First-principles data

A sulfur–boron defect pair (SGe–BGe) in diamond-cubic germanium (at the measured lattice, charge 0, spin 1/2, about Cs symmetry, nucleus: Ge with 4 Ge at 2.45 Å, 6.12 Å from the atom with the most spin, mean of 2 alike) was studied in PBEsol on HSE06 geometries (remark: the isotropic part lacks core polarization), where its ⁷³Ge isotropic HF parameter a equals -10.5 MHz and its b(⁷³Ge) (hyperfine tensor with A∥ = a + 2b) equals -0.81 MHz.